Computed values

HgPbS in P3m1 by PBEsol+D3(BJ) (remark: doubtful: it includes the strain energy of another functional's geometry) -> formation energy from the elements -0.3 eV atom⁻¹
TiAu$_{2}$Zn in Fm$\bar{3}$m by r2SCAN-L -> formation energy from the elements -0.3 eV atom⁻¹
CdZn$_{3}$Te$_{4}$ in P$\bar{4}$m2 by r2SCAN+D4 -> formation energy from the elements -0.5 eV atom⁻¹
Au$_{2}$AgAl in P4/mmm by MS1 -> formation energy from the elements -0.4 eV atom⁻¹
W2Nb2Si3Ge in Pm by DFT-HSE06 (remark: doubtful: it includes the strain energy of another functional's geometry) -> formation energy from the elements -0.2 eV atom⁻¹
MgV$_{4}$GaC$_{2}$ in P$\bar{6}$m2 by DFT-HSE06 -> formation energy from the elements -0.5 eV atom⁻¹
CaMg$_{3}$H$_{4}$N$_{4}$ in P2 by TM -> formation energy from the elements -0.6 eV atom⁻¹
CaTi$_{2}$Ir$_{2}$ in I4/mmm by WC (remark: doubtful: it includes the strain energy of another functional's geometry) -> formation energy from the elements -0.7 eV atom⁻¹
Mg2Si2P2SbAs in P1 by MACE-MPA-0+D3(BJ) (machine-learned potential) -> formation energy from the elements -0.3 eV atom⁻¹
Ti$_{4}$Cr$_{4}$C$_{3}$N in I4mm by DFT-HSE06 -> formation energy from the elements -0.5 eV atom⁻¹
RbIrS$_{2}$ in R$\bar{3}$m by DFT-HSE06 -> formation energy from the elements -0.8 eV atom⁻¹
YHfSb in P4/nmm by DFT-HSE06 -> formation energy from the elements -0.9 eV atom⁻¹
Au$_{2}$CdSiSe$_{4}$ in I$\bar{4}$2m by DFT-r2SCAN -> formation energy from the elements -0.3 eV atom⁻¹
WPt$_{2}$Ni in I4/mmm by SevenNet-l3i5 (machine-learned potential) -> formation energy from the elements -0.3 eV atom⁻¹
Li$_{2}$AgBiBr$_{6}$ in R3 by optB88-vdW (remark: doubtful: it includes the strain energy of another functional's geometry) -> formation energy from the elements -1.3 eV atom⁻¹
Ba$_{9}$Te$_{2}$Se in C2/m by PET-OMAD-S (machine-learned potential) -> formation energy from the elements -0.8 eV atom⁻¹
SrIrCuZn in R3m by DFT-PBEsol -> formation energy from the elements -0.2 eV atom⁻¹
Ti$_{2}$Pt in I4/mmm by rMS-RPBEl -> formation energy from the elements -0.8 eV atom⁻¹
Sc$_{2}$TiNbGe$_{2}$ in P$\bar{4}$m2 by DFT-PBEsol -> formation energy from the elements -0.7 eV atom⁻¹
TiIrRuAl$_{6}$ in P4mm by DFT (LDA) (remark: doubtful: it includes the strain energy of another functional's geometry) -> formation energy from the elements -0.4 eV atom⁻¹
Cs$_{3}$AgBr$_{4}$ in Pm$\bar{3}$m by r2SCAN+D3(BJ) (remark: doubtful: it includes the strain energy of another functional's geometry) -> formation energy from the elements -1.6 eV atom⁻¹
Y$_{2}$RhCdAl$_{4}$ in Amm2 by DFT-HSE06 (remark: doubtful: it includes the strain energy of another functional's geometry) -> formation energy from the elements -0.7 eV atom⁻¹
Cu2GeS3TeZn in Cm, No. 8 by DFT-HSE06 (remark: doubtful: it includes the strain energy of another functional's geometry) -> formation energy from the elements -0.5 eV atom⁻¹
HfTa$_{2}$CN$_{2}$ in I4mm by DFT-PBEsol -> formation energy from the elements -1.2 eV atom⁻¹
SrAu$_{2}$Si$_{2}$ in I4/mmm by DFT-r2SCAN -> formation energy from the elements -0.5 eV atom⁻¹
SrCuLaSe$_{3}$ in P2$_{1}$/m by PET-OMAD-S+D3(BJ) (machine-learned potential) -> formation energy from the elements -1.5 eV atom⁻¹
LaRhGe in P-6m2 by RPA@r2SCAN -> formation energy from the elements -0.8 eV atom⁻¹
VNi$_{2}$Si$_{2}$ in I4/mmm by DFT-PBEsol -> formation energy from the elements -0.5 eV atom⁻¹
Hf$_{3}$Zr in Pm$\bar{3}$m by SOGGA -> formation energy from the elements 0.1 eV atom⁻¹
MgZnSeTe in R3m by PBEsol+D3(BJ) -> formation energy from the elements -0.7 eV atom⁻¹
CuCN$_{2}$ (copper carbodiimide) in P2$_{1}$/c by DFT (LDA) (remark: doubtful: it includes the strain energy of another functional's geometry) -> formation energy from the elements 0.2 eV atom⁻¹
CdAlInGeSbAs$_{3}$ in P1 by DFT-HSE06 -> formation energy from the elements -0.3 eV atom⁻¹